DFT results

With DFT-r2SCAN, we obtain for SrCa₃Au₄ [P4/mmm, No. 123] an interband ε2 (3 eV) of 7.3 and an interband ε2 (5 eV) of 5.6.
Calculations on Th₄P₃S [R-3m, No. 166] with DFT-r2SCAN yield an interband ε2 (0.5 eV) of 39, an interband ε2 (0.75 eV) of 30, an interband ε2 (1 eV) of 12, an interband ε2 (1.25 eV) of 6.0, an interband ε2 (1.5 eV) of 4.0 and an interband ε2 (2 eV) of 3.3.
Calculations on Sr₇Al₁₃ [P-3m1, No. 164] with DFT-r2SCAN yield an interband ε2 (0.5 eV) of 68, an interband ε2 (0.75 eV) of 45, an interband ε2 (1 eV) of 35, an interband ε2 (1.25 eV) of 30, an interband ε2 (1.5 eV) of 26 and an interband ε2 (2 eV) of 18.
Calculations on Ca2LaSb2 [P-3m1] with r2SCAN+rVV10 yield an interband ε2 (0.5 eV) of 14, an interband ε2 (0.75 eV) of 7.7, an interband ε2 (1 eV) of 4.3, an interband ε2 (1.25 eV) of 2.3, an interband ε2 (1.5 eV) of 2.4 and an interband ε2 (2 eV) of 4.3.
With DFT-r2SCAN, we obtain for Y₂Ga [I4/mcm, No. 140] an interband ε2 (0.5 eV) of 39, an interband ε2 (0.75 eV) of 30, an interband ε2 (1 eV) of 24, an interband ε2 (1.25 eV) of 18, an interband ε2 (1.5 eV) of 15 and an interband ε2 (2 eV) of 9.4.
With DFT-r2SCAN, we obtain for Ti₃InGa₂ [P4/mmm, No. 123] an interband ε2 (0.5 eV) of 34, an interband ε2 (0.75 eV) of 28, an interband ε2 (1 eV) of 25, an interband ε2 (1.25 eV) of 26, an interband ε2 (1.5 eV) of 20 and an interband ε2 (2 eV) of 17.
Calculations on Ni₇Ge₈ [P2/m, No. 10] with DFT-r2SCAN yield an interband ε2 (3 eV) of 12 and an interband ε2 (5 eV) of 13.
Calculations on Ti₅NbZn₂ [I4/mmm, No. 139] with DFT-r2SCAN yield an interband ε2 (3 eV) of 15 and an interband ε2 (5 eV) of 7.1.
Calculations on CrFeCoSi [F-43m, No. 216] with DFT-r2SCAN yield an interband ε2 (3 eV) of 38 and an interband ε2 (5 eV) of 9.0.
Calculations on LaMgPt₂Zn₂ [P-3m1, No. 164] with DFT-r2SCAN yield an interband ε2 (0.5 eV) of 44, an interband ε2 (0.75 eV) of 44, an interband ε2 (1 eV) of 38, an interband ε2 (1.25 eV) of 29, an interband ε2 (1.5 eV) of 22 and an interband ε2 (2 eV) of 19.
With DFT-r2SCAN, we obtain for La₃Ir₄Si₄ [Immm, No. 71] an interband ε2 (0.5 eV) of 45, an interband ε2 (0.75 eV) of 37, an interband ε2 (1 eV) of 44, an interband ε2 (1.25 eV) of 28, an interband ε2 (1.5 eV) of 19 and an interband ε2 (2 eV) of 15.
Calculations on La₄Sb₃Te [I4/mmm, No. 139] with r2SCAN+rVV10 yield an interband ε2 (3 eV) of 9.9 and an interband ε2 (5 eV) of 9.0.
Calculations on Mg₃Rh₂PtZn₃ [P-62m, No. 189] with DFT-r2SCAN yield an interband ε2 (3 eV) of 12 and an interband ε2 (5 eV) of 7.0.
With r2SCAN+rVV10, we obtain for AgBiSn₂Te₄ [P2/m, No. 10] an interband ε2 (3 eV) of 16 and an interband ε2 (5 eV) of 3.0.
With DFT-r2SCAN, we obtain for ScCuSn₂ [Cmcm, No. 63] an interband ε2 (0.5 eV) of 76, an interband ε2 (0.75 eV) of 65, an interband ε2 (1 eV) of 47, an interband ε2 (1.25 eV) of 36, an interband ε2 (1.5 eV) of 28 and an interband ε2 (2 eV) of 23.
With r2SCAN+rVV10, we obtain for La₃GdO [Pm-3m, No. 221] an interband ε2 (3 eV) of 7.2 and an interband ε2 (5 eV) of 3.0.
Calculations on ErIrSn [P-62m, No. 189] with DFT-r2SCAN yield an interband ε2 (0.5 eV) of 60, an interband ε2 (0.75 eV) of 26, an interband ε2 (1 eV) of 16, an interband ε2 (1.25 eV) of 15, an interband ε2 (1.5 eV) of 15 and an interband ε2 (2 eV) of 12.
With r2SCAN+rVV10, we obtain for Ag2TaBr8 [P2/m] an interband ε2 (0.5 eV) of 4.2, an interband ε2 (0.75 eV) of 2.2, an interband ε2 (1 eV) of 2.2, an interband ε2 (1.25 eV) of 1.2, an interband ε2 (1.5 eV) of 1.2 and an interband ε2 (2 eV) of 4.4.
Calculations on Y₄GaGeN [Cmcm, No. 63] with DFT-r2SCAN yield an interband ε2 (3 eV) of 9.0 and an interband ε2 (5 eV) of 7.8.
Calculations on La₄Sn₂C [I4/mmm, No. 139] with DFT-r2SCAN yield an interband ε2 (3 eV) of 10 and an interband ε2 (5 eV) of 8.3.
With DFT-r2SCAN, we obtain for ScCu₂Zn₂ [I4/mmm, No. 139] an interband ε2 (0.5 eV) of 71, an interband ε2 (0.75 eV) of 32, an interband ε2 (1 eV) of 30, an interband ε2 (1.25 eV) of 26, an interband ε2 (1.5 eV) of 11 and an interband ε2 (2 eV) of 7.6.
Calculations on WNiPt2 [Pmmm] with DFT-r2SCAN yield an interband ε2 (3 eV) of 22 and an interband ε2 (5 eV) of 8.8.
With DFT-r2SCAN, we obtain for PdCuAu₅ [Cmmm, No. 65] an interband ε2 (0.5 eV) of 60, an interband ε2 (0.75 eV) of 29, an interband ε2 (1 eV) of 17, an interband ε2 (1.25 eV) of 14, an interband ε2 (1.5 eV) of 13 and an interband ε2 (2 eV) of 12.
Calculations on SrPd₄SnP₂ [P4/mmm, No. 123] with DFT-r2SCAN yield an interband ε2 (0.5 eV) of 23, an interband ε2 (0.75 eV) of 25, an interband ε2 (1 eV) of 23, an interband ε2 (1.25 eV) of 32, an interband ε2 (1.5 eV) of 19 and an interband ε2 (2 eV) of 9.8.
Calculations on Cu3TiTe2S2 [Cmm2] with DFT-r2SCAN yield an interband ε2 (0.5 eV) of 7.6, an interband ε2 (0.75 eV) of 3.8, an interband ε2 (1 eV) of 3.0, an interband ε2 (1.25 eV) of 2.2, an interband ε2 (1.5 eV) of 2.8 and an interband ε2 (2 eV) of 0.95.
Calculations on Ba₅In₄ [C2/m, No. 12] with DFT-r2SCAN yield an interband ε2 (0.5 eV) of 29, an interband ε2 (0.75 eV) of 24, an interband ε2 (1 eV) of 25, an interband ε2 (1.25 eV) of 21, an interband ε2 (1.5 eV) of 18 and an interband ε2 (2 eV) of 15.
With DFT-r2SCAN, we obtain for NdPdAs [P6₃/mmc, No. 194] an interband ε2 (0.5 eV) of 8.1, an interband ε2 (0.75 eV) of 2.7, an interband ε2 (1 eV) of 2.4, an interband ε2 (1.25 eV) of 10, an interband ε2 (1.5 eV) of 31 and an interband ε2 (2 eV) of 21.
With DFT-r2SCAN, we obtain for CoPt [Cmcm, No. 63] an interband ε2 (0.5 eV) of 41, an interband ε2 (0.75 eV) of 55, an interband ε2 (1 eV) of 52, an interband ε2 (1.25 eV) of 46, an interband ε2 (1.5 eV) of 37 and an interband ε2 (2 eV) of 30.
Calculations on AcRhSiN [P4/nmm, No. 129] with DFT-r2SCAN yield an interband ε2 (0.5 eV) of 8.4, an interband ε2 (0.75 eV) of 13, an interband ε2 (1 eV) of 12, an interband ε2 (1.25 eV) of 7.2, an interband ε2 (1.5 eV) of 6.8 and an interband ε2 (2 eV) of 4.0.
With DFT-r2SCAN, we obtain for Nb₆AlSb [Pm-3, No. 200] an interband ε2 (0.5 eV) of 90, an interband ε2 (0.75 eV) of 60, an interband ε2 (1 eV) of 42, an interband ε2 (1.25 eV) of 45, an interband ε2 (1.5 eV) of 34 and an interband ε2 (2 eV) of 27.
With DFT-r2SCAN, we obtain for LaMg₂Ga₆ [P6/mmm, No. 191] an interband ε2 (0.5 eV) of 49, an interband ε2 (0.75 eV) of 28, an interband ε2 (1 eV) of 24, an interband ε2 (1.25 eV) of 30, an interband ε2 (1.5 eV) of 24 and an interband ε2 (2 eV) of 28.
Calculations on Rh2PdSn [I4/mmm] with DFT-r2SCAN yield an interband ε2 (0.5 eV) of 51, an interband ε2 (0.75 eV) of 41, an interband ε2 (1 eV) of 37, an interband ε2 (1.25 eV) of 35, an interband ε2 (1.5 eV) of 30 and an interband ε2 (2 eV) of 23.